First-principles data

Task: estimate the r2SCAN+rVV10 result for a Fe interstitial in 2H-WS₂ (P6₃/mmc) (remark: a lower state may be missing).
Answer: local magnetic moment on the Fe atom in charge state -1, within its PAW sphere 1.03 μB

Q: What does DFT-r2SCAN give for a Fe interstitial in monoclinic InAl₇N₈ (Cm) (ordered alloy) (remark: a lower state may be missing)?
A: The local magnetic moment on the Fe atom in charge state 0, within its PAW sphere is 1.96 μB.

Task: estimate the DFT-r2SCAN result for interstitial Fe in C (Fd-3m) (remark: a lower state may be missing).
Answer: local magnetic moment on the Fe atom in charge state 0, within its PAW sphere 1.21 μB and local magnetic moment on the Fe atom in charge state -1, within its PAW sphere 0.59 μB

Task: estimate the DFT-r2SCAN result for interstitial Fe in ScAl7N8 (Cm) (an ordered alloy) (remark: a lower state may be missing).
Answer: local magnetic moment on the Fe atom in charge state +1, within its PAW sphere 2.72 μB, local magnetic moment on the Fe atom in charge state 0, within its PAW sphere 1.96 μB and local magnetic moment on the Fe atom in charge state -1, within its PAW sphere 1.32 μB

Task: estimate the r2SCAN+rVV10 result for a Fe interstitial in 2H-MoS₂ (P6₃/mmc) (remark: a lower state may be missing).
Answer: local magnetic moment on the Fe atom in charge state +1, within its PAW sphere 2.47 μB, local magnetic moment on the Fe atom in charge state 0, within its PAW sphere 1.91 μB and local magnetic moment on the Fe atom in charge state -1, within its PAW sphere 1.16 μB

Q: What does DFT-r2SCAN give for a Fe substitutional on Sr in cubic perovskite SrTiO₃?
A: The local magnetic moment on the Fe atom in charge state 0, within its PAW sphere is 3.62 μB and the local magnetic moment on the Fe atom in charge state -1, within its PAW sphere is 3.32 μB.